Sr$_2$GeTe$_4$ (#40), Sb on the Te site (Sb$_{Te}$) (site 3 of 3), on 1 of 16 sublattice sites; HSE06; calculated gap between the highest occupied and lowest unoccupied levels 0.000 eV
Sn$_7$Ge$_7$Si$_2$ (#156), Pb on the Ge site (Pb$_{Ge}$) (site 3 of 7), on 1 of 21 sublattice sites; r2SCAN; calculated gap between the highest occupied and lowest unoccupied levels 0.000 eV
nickel(II) oxide (NiO) (#166), Ge on the O site (Ge$_{O}$), on 1 of 32 sublattice sites; LDA; calculated gap between the highest occupied and lowest unoccupied levels 0.000 eV
stannite-type CZTSe, Mn on the Cu site (Mn$_{Cu}$), on 1 of 8 sublattice sites; PBEsol (remark: doubtful: the moment doesn't fit the electron count, so bands are partly filled on this k-mesh); calculated gap between the highest occupied and lowest unoccupied levels 0.000 eV
åkermanite-type Sr$_2$CuSi$_2$O$_7$, N on the O site (N$_{O}$) (site 1 of 3), dopant: N, 7.14%; r2SCAN+D3(BJ); calculated gap between the highest occupied and lowest unoccupied levels 0.557 eV
chalcopyrite ZnSnAs2 (I-42d), P substituting for As, 1 in 16; BLYP; calculated gap between the highest occupied and lowest unoccupied levels 0.017 eV
Cd4Hg2Se3Te3 (P3m1), neutral Cd vacancy (site 3 of 4), 36-atom cell; LDA; calculated gap between the highest occupied and lowest unoccupied levels 0.000 eV
Li$_2$CrCl$_4$ (#15); ωB97X (remark: not the ground state); calculated gap between the highest occupied and lowest unoccupied levels 8.801 eV; highest spin magnetic moment among all atomic sites 3.689 μB
BaAgO$_2$ (#123), Au on the Ag site (Au$_{Ag}$) (site 1 of 2), dopant: Au, 25%; PBEsol; calculated gap between the highest occupied and lowest unoccupied levels 0.000 eV
InGa$_3$As$_3$Sb (#156), Si on the As site (Si$_{As}$) (next to 3 Ga and 1 In), on 1 of 12 sublattice sites; r2SCAN; calculated gap between the highest occupied and lowest unoccupied levels 0.000 eV
titanium(IV) sulfide (TiS$_2$) (#141), Gd on the Ti site (Gd$_{Ti}$), on 1 of 8 sublattice sites; HSE06; calculated gap between the highest occupied and lowest unoccupied levels 0.000 eV
RuAl$_2$ (#139), Hf on the Ru site (Hf$_{Ru}$), on 1 of 9 sublattice sites; TPSS (remark: doubtful: the moment doesn't fit the electron count, so bands are partly filled on this k-mesh); calculated gap between the highest occupied and lowest unoccupied levels 0.000 eV
In$_4$Ga$_2$B$_2$As$_7$N (#8), intermediate defect pair; SCAN+rVV10; calculated gap between the highest occupied and lowest unoccupied levels 0.000 eV
CuAu-ordered copper indium sulfide; PBEsol; calculated gap between the highest occupied and lowest unoccupied levels 0.000 eV
Cs4AsI (R-3m); N12; calculated gap between the highest occupied and lowest unoccupied levels 0.000 eV
spinel zinc gallate, Au on the Ga site (Au$_{Ga}$), dopant: Au, 12.5%; HSE06; calculated gap between the highest occupied and lowest unoccupied levels 1.554 eV; total spin moment m$_s$ of the cell 2 μB; highest spin magnetic moment among all atomic sites 0.905 μB